According to r2SCAN+rVV10, orthorhombic Cs$_3$BaCa$_2$Bi$_3$ [Pmmn] has a volume of 47.6 Å³ per atom.

At the r2SCAN level, orthorhombic IrBeGe [Pnma] shows a volume of 12.9 Å³ per atom.